{"formula": "BaVO3", "sg": "P2_1/m, #11", "case": "at the lattice parameters of SrVO3", "xc": "PBEsol+DMFT", "largest long-lived d-shell local moment in the paramagnetic state [μB]": 0.988, "highest instantaneous on-site magnetic moment of the d electrons [μB]": 1.591}
{"formula": "FeInO4", "sg": "P21/c", "case": "on the lattice of RuInO4", "xc": "PBEsol+DMFT", "largest long-lived d-shell local moment in the paramagnetic state [μB]": 3.026, "highest instantaneous on-site magnetic moment of the d electrons [μB]": 3.277}
{"formula": "Fe2Co2Pt5Au3", "sg": "Cm, #8", "xc": "PBEsol+DMFT", "largest long-lived d-shell local moment in the paramagnetic state [μB]": 2.860, "highest instantaneous on-site magnetic moment of the d electrons [μB]": 3.002}
{"formula": "Li7Ni2", "sg": "P-31m, #162", "xc": "PBEsol+DMFT", "largest long-lived d-shell local moment in the paramagnetic state [μB]": 0.193, "highest instantaneous on-site magnetic moment of the d electrons [μB]": 0.939, "mass enhancement m*/m": 1.495}
{"formula": "TiOsFeAl", "sg": "F-43m, #216", "case": "+3.6% biaxial strain in (001), no Poisson relaxation", "xc": "PBEsol+DMFT", "largest long-lived d-shell local moment in the paramagnetic state [μB]": 0.826, "highest instantaneous on-site magnetic moment of the d electrons [μB]": 1.919, "mass enhancement m*/m": 1.663}
{"formula": "Rh3Co4Ni", "sg": "Pmm2, #25", "xc": "PBEsol+DMFT", "largest long-lived d-shell local moment in the paramagnetic state [μB]": 1.034, "highest instantaneous on-site magnetic moment of the d electrons [μB]": 1.722, "mass enhancement m*/m": 2.243}
{"formula": "NbAl8", "sg": "I4/mmm, #139", "xc": "PBEsol+DMFT", "largest long-lived d-shell local moment in the paramagnetic state [μB]": 0.206, "highest instantaneous on-site magnetic moment of the d electrons [μB]": 1.756, "mass enhancement m*/m": 1.067}
{"formula": "RbCrS2O8", "sg": "P-3, #147", "xc": "PBEsol+DMFT", "largest long-lived d-shell local moment in the paramagnetic state [μB]": 2.933, "highest instantaneous on-site magnetic moment of the d electrons [μB]": 3.067}
{"formula": "RhCo2Ni", "sg": "Pmm2, #25", "case": "(001) in-plane biaxial strain of +0.75%", "xc": "PBEsol+DMFT", "largest long-lived d-shell local moment in the paramagnetic state [μB]": 0.932, "highest instantaneous on-site magnetic moment of the d electrons [μB]": 1.684, "mass enhancement m*/m": 2.233}
{"formula": "VAu4", "sg": "C2/m", "case": "-2.4% biaxial strain in the (001) plane", "xc": "PBEsol+DMFT", "largest long-lived d-shell local moment in the paramagnetic state [μB]": 2.564, "highest instantaneous on-site magnetic moment of the d electrons [μB]": 2.960}
{"formula": "SrPdFeSb2", "sg": "F222, #22", "xc": "PBEsol+DMFT", "largest long-lived d-shell local moment in the paramagnetic state [μB]": 2.242, "highest instantaneous on-site magnetic moment of the d electrons [μB]": 2.508}
{"formula": "WFe3", "sg": "P4/mmm, #123", "xc": "PBEsol+DMFT", "largest long-lived d-shell local moment in the paramagnetic state [μB]": 2.216, "highest instantaneous on-site magnetic moment of the d electrons [μB]": 2.568}
{"formula": "MnFe5Ni2", "sg": "P4/mmm, #123", "xc": "PBEsol+DMFT", "largest long-lived d-shell local moment in the paramagnetic state [μB]": 2.759, "highest instantaneous on-site magnetic moment of the d electrons [μB]": 3.188}
{"formula": "Nb2SeS", "sg": "Cm, #8", "xc": "PBEsol+DMFT", "largest long-lived d-shell local moment in the paramagnetic state [μB]": 0.139, "highest instantaneous on-site magnetic moment of the d electrons [μB]": 1.734, "mass enhancement m*/m": 1.124}
{"formula": "Y7Ni2TeSe", "sg": "Imm2, #44", "xc": "PBEsol+DMFT", "largest long-lived d-shell local moment in the paramagnetic state [μB]": 0.037, "highest instantaneous on-site magnetic moment of the d electrons [μB]": 1.035, "mass enhancement m*/m": 1.032}
{"formula": "Fe6GaGe", "sg": "P4/mmm", "case": "+3% biaxial strain in the (001) plane", "xc": "PBEsol+DMFT", "largest long-lived d-shell local moment in the paramagnetic state [μB]": 2.017, "highest instantaneous on-site magnetic moment of the d electrons [μB]": 2.428}